r²SCAN gives Ba3SrNb2O9 (P-3m1) (+3% uniaxial strain along [11-20], other dimensions held) an average nearest-neighbour interatomic distance of 2.174 angstrom, a distance from strontium to the closest atom in its first coordination shell of 2.399 angstrom and a maximum first-shell bond length around strontium of 2.437 angstrom.
HSE gives WPt2 (I4/mmm) a calculated VBM–CBM gap of 0.00 eV.